- Hf3MoSe5Te3 (P3m1): MS2 (remark: doubtful: it includes the strain energy of another functional's geometry) formation energy -0.9 eV per atom
- Sr3SSe2 (P-3m1), 1 GPa: GGA-PBEsol lowest optical phonon at the zone centre (negative if imaginary) 83.39 cm⁻¹, mean electronic relative permittivity 5.277, long-wavelength refractive index (mean over directions) 2.297, birefringence (extraordinary less ordinary index) -0.004
- ordered Sc0.625Ga0.375N (P4mm): r2SCAN+D3(BJ)-ATM hole mass (harmonic mean over directions) 0.386 m_e
- Cs3RbTlBr5 (P1): LDA (remark: doubtful: it includes the strain energy of another functional's geometry) formation energy -1.8 eV per atom